r2SCAN predicts that Ag2ZrF8 [I422] has a volume of 14 Å³/atom. the learned potential PET-MAD, at its own relaxed structure and not DFT's gives RbAsO3 [R-3] a volume in a learned potential, at its own relaxed structure of 21.13 Å³ per atom, a formation energy in a learned potential, at its own relaxed structures of -1.645 eV per atom and an energy above rivals in a learned potential, at its own relaxed structures of 19 meV per atom. r²SCAN+U gives CoHO2 [#31] a formation energy of -1.2 eV/atom. PBE predicts that YPtB [P213] has a volume of 17 Å³/atom. r2SCAN gives AsBeNi4 [#26] a volume of 11 Å³/atom. PBE gives BCHoNi [#129] a bulk modulus of 164 GPa. r2SCAN predicts that Ba2LuO6Pa [#225] has a density of 7.78 g/cm³, an energy above competing phases of -44 meV/atom and a cohesive energy of 6.81 eV/atom. G0W0 from HSE06 gives As2Au3Cs3 [#166] (start: HSE06) a least direct gap by G0W0 from HSE06 of 2.37 eV and an excess of the least direct gap over the band gap by G0W0 from HSE06 of 0.00 eV.